CuAu-ordered AlGaN2 by DFT-LDA -> E_mix (ref. GaN and AlN, both F-43m) 1.875 meV per atom